According to PBE+D3(BJ), tetragonal ordered InP$_{0.25}$As$_{0.25}$Sb$_{0.5}$ (I$\bar{4}$, No. 82) (+1.5% (001) biaxial strain) has an energy relative to the unstrained cell of 2.745 meV/atom and a mean in-plane stress, positive in tension of 0.919 GPa. According to PBE0, tetragonal Mg$_2$ScNbO$_6$ (P4/mmm, No. 123) has a calculated smallest direct gap of 3.803 eV.